monoclinic ZrO2 (space group P21/c), Cl on O's site next to Sr on Zr's site, in its lowest form at each charge | HSE06 (remark: not checked against measurements) | Ω$_{rel}$ for q = -1 with E$_F$ at the valence-band maximum: 15.9 Å³ | relaxation volume (charge state -1, electron reservoir at the CBM): 16.5 Å³ | ∂E^f/∂ε$_{biax}$, (001) plane, tensile ε > 0, q = -1, E$_F$ = VBM: -513 meV/% | strain sensitivity of the charged-state formation energy at the VBM, q = -1, uniaxial tensile stress along [100], signed per unit tensile strain: -116 meV/%
amorphous Ga-Zn oxide (Ga:Zn = 1:2), O atom (neighbours Ga at 1.80 Å (which has 4 O), Ga at 1.89 Å (4 O), Zn at 1.98 Å (4 O)), defect-free, quenched sample 3 | r²SCAN (remark: not checked against measurements; a learned potential made the glass) | ΔE$_B$(O 1s, initial state) with respect to the pristine-film O average: -0.08 eV
Ti substituting for Si at the (211) twin boundary in C11b MoSi$_2$, 0.85 nm² per solute atom | r²SCAN (remark: not checked against measurements) | minimum segregation energy over all sites, relative to a substitutional site in bulk MoSi$_2$ (negative if bound): -2.22 eV
amorphous organosilicate dielectric (SiCOH) containing one -CH3 group per silicon atom (simulated as Si$_{22}$C$_{22}$O$_{33}$H$_{66}$), reaction Si-CH3 + HBr → Si-Br + CH4 of one molecule with one Si-CH3 bond, one bond selected for low E$_{TS}$, r = 1.84 Å, θ(Si–C–X) = 111°/111°/112°, nearest neighbors of attacked Si: 3 O and 1 C, of leaving C: 3 H and 1 Si | PBE0-D3(BJ) on r2SCAN+rVV10 geometries (remark: not checked against measurements; the glass is a bond-switching model) | energy of the unreacted molecule adjacent to the bond vs. the isolated molecule and guest-free glass: -0.51 eV
monoclinic HfO$_2$, vacancy–niobium defect pair ($\mathrm{Va_{Hf}}$–$\mathrm{Nb_{Hf}}$), charge -3, atom: Nb with 7 O at 1.81 to 2.40 Å, part of the defect | r²SCAN | ground-state partial charge on niobium from Bader analysis: 2.78 e
bixbyite In$_2$O$_3$ (space group Ia-3), silicon–molybdenum defect pair ($\mathrm{Si_{In}}$–$\mathrm{Mo_{In}}$), charge +2, spin 1, on the In site with 6 O at a mean 2.19 Å and the In site with 6 O at a mean 2.19 Å, about C1 symmetry, nucleus: In with 6 O at 2.16 to 2.33 Å, 3.41 Å from the atom with the most spin | PBEsol on HSE06 geometries (remark: the isotropic part lacks core polarization) | A$_{iso}$(¹¹⁵In): 170 MHz | b(¹¹⁵In) (A∥ = a + 2b): 1.26 MHz
an O vacancy near the interface of Al2O3 on 4H-SiC(0001), 3.4 Å into the amorphous Al2O3 from interface 1, the Si face, (0001), of 4H-SiC against Al2O3, total charge +1, reaction: H in the O vacancy → the vacancy + H on a nearby anion | HISS (remark: one path at one site in one model; may include a change elsewhere in the stack; more than one step, with one saddle converged; not checked against measurements) | forward activation energy: 3.05 eV
amorphous Al$_2$O$_3$ on an amorphous InGaZn$_4$O$_7$ substrate, Ga atom (bonded to 5 O at 1.88 to 2.02 Å; bonded to the added O; 0.3 Å into the amorphous InGaZn4O7 from the interface) at interstitial O (charge -2; 0.6 Å into the amorphous Al2O3 from the interface) in a stack | r2SCAN ΔSCF on HSE06 geometries (remark: atoms' shifts narrowly missed their lab check; one small model of the interface; includes a wider rearrangement of the stack) | ΔE$_B$(Ga 2p) relative to the same atom in the defect-free system: -1.06 eV
Ge(110):H (1 H per top Ge), etch step (*Ge)(*GeH)GeF2 → the surface without it + GeF2(g) (GeF2 leaving; once the site has reacted with 1 HF), periodic slab with a lateral area of 1.36 nm² | RPBE//r2SCAN+rVV10 (remark: r2SCAN+rVV10 missed its lab check on barriers) | E$_a$: 1.14 eV | energy barrier for the back reaction from the adsorbed product complex: 1.03 eV
gas-phase conversion of TiBr$_4$ to Ti(CH$_3$CH$_2$O)Br$_3$ via protonolysis by CH$_3$CH$_2$OH with release of HBr | transition-state theory with Eckart tunneling on PBE0-D3(BJ)//ωB97X-D3(BJ) (remark: the same calculation in ωB97M-V missed its lab check on rates) | log10 rate constant (cm3 molecule-1 s-1, 100 °C, high-P limit): -15.8 | log10 rate constant (cm3 molecule-1 s-1, 200 °C, high-P limit): -15.5 | log10 rate constant (cm3 molecule-1 s-1, 300 °C, high-P limit): -15.3 | log10 rate constant (cm3 molecule-1 s-1, 400 °C, high-P limit): -15.1
HfZrO$_4$ (space group Pc), vacancy–gallium defect pair ($\mathrm{Va_{O}}$–$\mathrm{Ga_{Hf}}$), polar orthorhombic phase, Hf and Zr in alternate (001) planes, charge -2, spin 1/2, on the O site with 2 Hf and 1 Zr at a mean 2.11 Å, about C1 symmetry, nucleus: O with 2 Zr at 2.10 to 2.15 Å and 1 Hf at 2.14 Å, 4.08 Å from the atom with the most spin | PBEsol on HSE06 geometries | ¹⁷O A$_{iso}$: -12.2 MHz | A$_{dip}$(¹⁷O) (A∥ = A$_{iso}$ + 2A_dip): -1.91 MHz | ¹⁷O C$_Q$: -1.08 MHz | Voronoi spin population of the atom: 0.015 electrons
wurtzite Al$_{0.67}$Sc$_{0.33}$N(0001) capacitor with short-circuited Pt(111) electrodes, 8 cation planes thick, ordered alloy with zigzag chains of the rarer cation, fcc Pt strained to fit the film, abrupt single-domain model, with Ti in place of the metal of the electrode's first plane at its top interface | PBEsol on r2SCAN+rVV10 geometries (remark: not checked against measurements; an electrode reconstructed; such voltages were far off in lab checks, mostly with the wrong sign) | internal bias voltage at zero displacement field (top minus bottom electron barrier height): -1.13 V